Simulation summary

Within r²SCAN, a neutral La vacancy in La2Zr2O7 [Fd-3m] (La-rich) is found to have an E_f (unrelaxed) of 15.78 eV and a net magnetic moment change Δμ of 1 μB.
The (001) surface plane of krauskopfite (BaSi2O4(OH)2·2H2O) (top layer H (out of O3H), then O (out of SiOH), H, SiH (out of SiOH), H, 3 O (out of O3H) and BaO, from the bulk band edges) was studied in HSE, where its electron affinity (EA) equals 1.02 eV.
The (100) surface plane of monoclinic magnesium metaphosphate [C2/c] (top layer 2 O, then P and O, from the bulk band edges) was studied in r²SCAN, where its electron affinity (EA) equals 4.57 eV.
The (11-20) surface plane of rhombohedral Cu3VTe3Se [R3m] (top layer half a plane of Cu2Te2, then CuVTeSe) was studied in r²SCAN, where its surface energy σ equals 0.59 J/m^2.
Within r2SCAN+rVV10 with HSE06 band edges, Y on Ba's site in BaLaAgSe2S [Cmcm] (in the growth that favours it most) (remark: further charges may be stable) is found to have a formation energy at the VBM for charge state +1 of 0.42 eV.
Va_Zn in monoclinic ZnP2S6 [C2/c] was studied in HSE, where its (2+/0) level relative to the valence band maximum equals 0.82 eV, its (2+/0) level's depth below the conduction band minimum equals 2.22 eV, its (0/2-) level relative to the valence band maximum equals 1.28 eV and its (0/2-) level's depth below the conduction band minimum equals 1.76 eV.
Zr_Sc in cubic Sc3Ga5O12 [Ia-3d] was studied in r2SCAN with HSE06 band edges (remark: further charges may be stable), where its (+/0) level relative to the valence band maximum equals 4.64 eV and its (+/0) level's depth below the conduction band minimum equals 0.80 eV.
Within r2SCAN with HSE06 band edges, O on As's site in InGa7As8 [F-43m] (site 16e at 0.13 0.13 0.13, in the growth that favours it most) is found to have a formation energy at the VBM for charge state +1 of 1.12 eV, a formation energy at the VBM for charge state 0 of 2.02 eV and a formation energy at the VBM for charge state -1 of 2.63 eV.
Within r²SCAN, the (110) surface plane of monoclinic CuInSeS [Cc] (top layer Cu, then S, from the bulk band edges) is found to have an E_vac − E_VBM of 5.27 eV.
Cl on O's site in BaTe4O9 [C2/c] (site 8f at 0.11 0.26 0.43) was studied in HSE, where its (+/-) level relative to the valence band maximum equals 2.53 eV and its (+/-) level's depth below the conduction band minimum equals 1.77 eV.
Al_Ge in tetragonal CuAlGeS4 [I-4] was studied in r2SCAN with HSE06 band edges (remark: further charges may be stable), where its (0/-) level relative to the valence band maximum equals 0.65 eV and its (0/-) level's depth below the conduction band minimum equals 2.33 eV.
Within r2SCAN+rVV10 with HSE06 band edges, Cd vacancy in CdZnTe2 [Cm] (site 2a at 0.24 0 0.91) (remark: further charges may be stable) is found to have a zero-phonon line energy E_ZPL for capture of an electron by the defect with charge -1 of 1.11 eV.
monoclinic Nb7Se12 [C2/m] was studied in r2SCAN+rVV10, where its exfoliation energy normalised by in-plane area equals 25.9 meV/Å^2, its exfoliation energy E_exf equals 43 meV atom⁻¹, its E_exf (lower-energy stacking) equals 27.7 meV/Å^2, its monolayer density of states at the Fermi level equals 0.50 per eV per atom and its monolayer work function equals 5.77 eV.
Within r²SCAN, the (021) surface plane of orthorhombic Ti3AlC [Cmcm] (top layer half a plane of Ti, then Ti) is found to have a workfunction of 3.65 eV.
Within r2SCAN+rVV10 with HSE06 band edges, Va_N in triclinic ZnC6H2O4N2·2H2O [P-1] (μ_i fixed by the host's decomposition phases) (remark: further charges may be stable) is found to have a formation energy at the VBM for charge state 0 of 2.02 eV and a formation energy at the VBM for charge state -1 of 4.35 eV.
Within r²SCAN, the (010) surface plane of orthorhombic YAsS [Pnma] (top layer YAsS, then YAsS) is found to have a perpendicular relaxation of the outermost yttrium atoms away from the slab's central plane of -0.33 Å, a perpendicular relaxation of the outermost arsenic atoms away from the slab's central plane of 0.09 Å and a perpendicular relaxation of the outermost sulfur atoms away from the slab's central plane of 0.17 Å.
The (10-1) surface plane of monoclinic lanthanum zinc pentaborate [P21/c] (top layer O, then B (out of BO2), 2 O (out of BO2) and O) was studied in r²SCAN, where its surface energy σ equals 0.84 J/m^2.
The (010) surface plane of γ-lithium iodate (top layer O, then O, from the bulk band edges) was studied in r²SCAN, where its E_vac − E_VBM equals 7.68 eV.
F_O in Rh2O3(II)-type indium oxide (on the 4c site with fractional coordinates (0, 0.96, 0.25)) was studied in DD-RSH-CAM, where its (+/0) level relative to the valence band maximum equals 3.35 eV and its (+/0) level's depth below the conduction band minimum equals 0.01 eV.
Si_Hf in monoclinic ordered Hf0.5Zr0.5O2 [Pc] (ordered mixed crystal) was studied in PBE0, where its (+/0) level relative to the valence band maximum equals 1.41 eV and its (0/-) level relative to the valence band maximum equals 5.30 eV.
Mo_Si in sinoite (disilicon dinitride oxide) was studied in DD-RSH-CAM, where its zero-phonon line energy E_ZPL for capture of an electron by the defect with charge +1 equals 5.14 eV, its reorganization energy for electron capture by the q = +1 defect equals 1.01 eV, its mean energy of the phonons coupled to electron capture by a center of charge +1 equals 115 meV, its lower bound on the HR factor for electron capture at charge +1 equals 8.8, its classical barrier for nonradiative electron capture in the +1 charge state equals 4.24 eV and its peak emission energy E_em for electron capture at charge +1 (if radiative) equals 4.13 eV.
Within r2SCAN+rVV10, UBrClF [R3m] is found to have an exfoliation energy normalised by in-plane area of 12.0 meV/Å^2, an exfoliation energy E_exf of 45 meV atom⁻¹ and a vacuum level difference between the two sides of the monolayer of 0.16 eV.
Within r2SCAN+rVV10, the (001) surface plane of tetragonal Ag2BeSnSe4 [I-42m] (top layer half a plane of Ag, then 2 Se) is found to have a perpendicular relaxation of the outermost silver atoms away from the slab's central plane of -1.12 Å.
Within r2SCAN+rVV10, monoclinic Ce2AgBr8 [C2/m] is found to have a monolayer thickness between outermost atomic centers of 4.07 Å, a bulk interlayer spacing of 6.14 Å and a minimum interatomic separation between neighbouring layers of 3.66 Å.